First-principles data

BEEF-vdW predicts that substitutional Pt on the Al site (PtAl) (6-fold site) in delta-Ni2Al3 (sublattice concentration 1/18) has a density of electronic states g(E) within roughly 0.4 eV on either side of the Fermi level of 0.396 states/eV per atom.